Computed values

## FeTl₂LiF₆ [Fm3̄m, No. 225], neutral iron vacancy defect (Vac_Fe), 40 atoms per supercell
evGW0@r2SCAN results
computed width of the largest electronic gap close to E_F: 2.582 eV
computed occupied-unoccupied gap: 2.582 eV

## Pm₂O₃ [P3̄m1, No. 164]
HSE06 results
remark: 4f levels left out
computed width of the largest electronic gap close to E_F: 5.301 eV
computed occupied-unoccupied gap: 5.301 eV